Calculated properties

r2SCAN predicts that CaIrZnAl (space group Cmc21) has a density of states at the Fermi level of 0.51 per eV per atom. r2SCAN predicts that Zr2Ir3Sn2 (space group R3m) has a density of states at the Fermi level of 0.49 per eV per atom. r2SCAN+rVV10 predicts that Ba2IrN (space group I-42d) has a density of states at the Fermi level of 0.57 per eV per atom. r2SCAN gives SrMgPt2Al2 (space group P-3m1) a density of states at the Fermi level of 0.45 per eV per atom. r2SCAN gives Sc2NiGa8 (space group P4/mmm) a density of states at the Fermi level of 0.29 per eV per atom. r2SCAN predicts that V3Mo2B6 (space group Cmmm) has a density of states at the Fermi level of 0.50 per eV per atom. r2SCAN predicts that Ca2PdPt3Sb4 (space group P-4m2) has a density of states at the Fermi level of 0.43 per eV per atom. r2SCAN predicts that Ti5VN3 (space group Cmmm) has a density of states at the Fermi level of 0.42 per eV per atom. r2SCAN predicts that MnCu4Al (space group Cmmm) has a density of states at the Fermi level of 0.26 per eV per atom. r2SCAN gives Zr3Co2NiAl3 (space group P-62m) a density of states at the Fermi level of 0.52 per eV per atom. r2SCAN predicts that Hf5VSb2 (space group I4/mcm) has a density of states at the Fermi level of 0.78 per eV per atom. r2SCAN predicts that Ni14SnSb (space group P4/mmm) has a density of states at the Fermi level of 0.95 per eV per atom. r2SCAN predicts that La8Co3Pt2 (space group C2/m) has a density of states at the Fermi level of 0.70 per eV per atom. r2SCAN predicts that Hf3GeP2 (space group Immm) has a density of states at the Fermi level of 0.34 per eV per atom. r2SCAN+U predicts that CrRuO4 (space group Cmmm) has a density of states at the Fermi level of 0.34 per eV per atom. r2SCAN gives Sc8PSe3S3 (space group R-3m) a density of states at the Fermi level of 0.46 per eV per atom. r2SCAN gives AcH2 (space group Fm-3m) a density of states at the Fermi level of 0.29 per eV per atom. r2SCAN gives Y4ZrAg5 (space group P4/mmm) a density of states at the Fermi level of 0.56 per eV per atom. r2SCAN gives V3Mn (space group Pm-3n) a density of states at the Fermi level of 1.05 per eV per atom. r2SCAN gives Ba2AgIn3Al4 (space group P-4m2) a density of states at the Fermi level of 0.33 per eV per atom. r2SCAN+rVV10 gives NiSBr (space group Pmmn) a density of states at the Fermi level of 0.50 per eV per atom. r2SCAN predicts that BaCa2Zn4 (space group Immm) has a density of states at the Fermi level of 0.71 per eV per atom. r2SCAN predicts that Sr3Au3Zn8 (space group Immm) has a density of states at the Fermi level of 0.42 per eV per atom. r2SCAN predicts that Sc6Ag2CO (space group Fm-3m) has a density of states at the Fermi level of 0.69 per eV per atom. r2SCAN predicts that Ba2PtAu2 (space group C2/m) has a density of states at the Fermi level of 0.39 per eV per atom. r2SCAN+rVV10 gives Cs3Ag2PbBr9 (space group P-3m1) a density of states at the Fermi level of 0.34 per eV per atom. r2SCAN predicts that Sc2InAl2 (space group P4/mbm) has a density of states at the Fermi level of 0.31 per eV per atom. r2SCAN predicts that LiRhH3 (space group Pm-3m) has a density of states at the Fermi level of 0.12 per eV per atom. r2SCAN gives Y6Mn2In (space group Immm) a density of states at the Fermi level of 0.83 per eV per atom. r2SCAN gives Ti4CuAu3 (space group P4mm) a density of states at the Fermi level of 0.51 per eV per atom. r2SCAN predicts that Ca2InGe2 (space group P4/mbm) has a density of states at the Fermi level of 0.39 per eV per atom. r2SCAN gives Ir2InSi (space group P2/m) a density of states at the Fermi level of 0.19 per eV per atom.